CoGe in F-43m
functional: MACE-MPA-0 (machine-learned potential)
average volume per atom: 18.8 Å3/atom

trigonal AsGaIn2Sb2 in No. 156
functional: PET-MAD-S 1.6 (machine-learned potential)
average volume per atom: 30.8 Å3/atom

InGa5P3As3 in Pm
functional: GFN1-xTB (tight binding)
remark: without LO-TO splitting
ω_max(Γ): 344 cm-1

monoclinic Mg5S5SeZn in No. 3
functional: DFT-PBEsol
formation enthalpy: -1.27 eV per atom